Crystal	Space group	Case	Method	Result
GaP (gallium phosphide)	-	(110) surface slab, thickness: approx. 10 Å	GGA-PBEsol	conduction band minimum below the vacuum level 4.46 eV
TiGeSi	C2/c	(001) surface, 6.5 Å film	PET-OMAD-S (machine-learned potential)	specific surface energy 1.84 J m-2
trigonal Co₂NiSi₆ (10-10)	#164	9.8 Å thick film	GGA-PBEsol	WF 5.00 eV
tetragonal YCuAs₂	#129	zinc incorporated on the arsenic sublattice (Zn_As) (8-fold site), substitution level 1/16	GGA-PBEsol	length of lattice vector a 3.862 angstrom; c-axis lattice parameter 9.699 angstrom; average distance from the dopant site to its 8 nearest neighbors 2.881 angstrom; atomic volume change ΔΩ/Ω0 -0.159 %